{"compound": "RhB", "space_group": "P63/mmc", "method": "r²SCAN", "formation energy [eV per atom]": -0.4}
{"compound": "Cd₃CaO₄", "space_group": "Cmmm", "method": "r2SCANh", "formation energy [eV per atom]": -1.8}
{"compound": "ScZnCsTe₃", "space_group": "Cmcm", "method": "r2SCAN+rVV10", "formation energy [eV per atom]": -1.2}
{"compound": "InTe₂", "space_group": "Cmcm", "method": "r²SCAN", "formation energy [eV per atom]": -0.3}
{"compound": "MgZn2P2", "space_group": "P-3m1", "method": "r²SCAN", "formation energy [eV per atom]": -0.5}
{"compound": "MAX-phase GaV₂C", "method": "r²SCAN", "formation energy [eV per atom]": -0.6}
{"compound": "A15 Nb3Ga", "space_group": "Pm-3n", "method": "r²SCAN", "formation energy [eV per atom]": -0.2}
{"compound": "Nd2N", "space_group": "R-3m", "method": "vdW-DF-cx", "formation energy [eV per atom]": -1.0}
{"compound": "PrVO4", "space_group": "I41/a", "method": "r²SCAN", "formation energy [eV per atom]": -3.2}
{"compound": "Hf4GaC2", "space_group": "P63/mmc", "method": "r²SCAN", "formation energy [eV per atom]": -0.8}
{"compound": "PbAs2O6", "space_group": "P-31m", "method": "r²SCAN", "formation energy [eV per atom]": -1.4}
{"compound": "Pd₄Mg₈Ca", "space_group": "I4/mmm", "method": "r²SCAN", "formation energy [eV per atom]": -0.5}
{"compound": "Sr2Bi2O2Te3", "space_group": "C2/m", "method": "r²SCAN", "formation energy [eV per atom]": -1.5}
{"compound": "orthorhombic FeGaO3", "space_group": "Pna21", "method": "r2SCAN+U", "formation energy [eV per atom]": -1.9}
{"compound": "CaRuO4", "space_group": "P2/c", "method": "r²SCAN", "formation energy [eV per atom]": -1.8}
{"compound": "zincblende Sn₀.₅Si₀.₅", "method": "r²SCAN", "formation energy [eV per atom]": 0.1}
{"compound": "Pd₄La₃", "space_group": "R3̄", "method": "r²SCAN", "formation energy [eV per atom]": -0.9}
{"compound": "TlAsO2", "space_group": "Pbcm", "method": "r2SCAN+rVV10", "formation energy [eV per atom]": -1.2}
{"compound": "ordered ZrSn₁.₅Si₀.₅", "space_group": "Pmma", "method": "r²SCAN", "formation energy [eV per atom]": -0.4}
{"compound": "Te₃Se", "space_group": "C2/m", "method": "HSE06", "formation energy [eV per atom]": 0.2}
{"compound": "AlScMgO₄", "space_group": "P2/m", "method": "r²SCAN", "formation energy [eV per atom]": -3.4}
{"compound": "CaAlF5", "space_group": "P21/c", "method": "r²SCAN", "formation energy [eV per atom]": -4.0}
{"compound": "ordered Ag₂Te₀.₅Se₂.₅", "space_group": "P1", "method": "r²SCAN", "formation energy [eV per atom]": 0.0}
{"compound": "LuNaO₂", "space_group": "R3̄m", "method": "r²SCAN", "formation energy [eV per atom]": -3.1}